GW (G₀W₀@r2SCAN) gives an isolated sheet of Sn4Se3Te (in the Ge4Se3Te lattice) (remark: doubtful: the cells may differ in a second way, such as a distortion that only some of them made, so their differences needn't come from the stated change) a theoretical smallest direct gap of 0.839 eV.
PET-MAD-S 1.6 (machine-learned potential) predicts that monoclinic CaMg5GaSn (C2/c, no. 15) has a G_VRH of 25.68 GPa, an E_VRH of 63.51 GPa, a polycrystalline Poisson's ratio ν (Hill average) of 0.236, a polycrystalline longitudinal elastic wave velocity vl of 4.989 km/s, a polycrystalline shear wave velocity of 2.931 km/s and a θD from the mean sound velocity of 333.9 K.
PBEsol+U gives wolframite NiWO4 (FM configuration) (remark: doubtful: the cell isn't fully relaxed) a magnetization M of 0.33 μ_B/atom.
DFT-PBEsol predicts that FeGa3 (P42/mnm) (+6.75% shear strain between [100] and [001]) has an orientationally averaged effective hole mass (harmonic average) of 0.843 mₑ, a strain energy of 19.89 meV/atom and a shear stress of 6.022 GPa.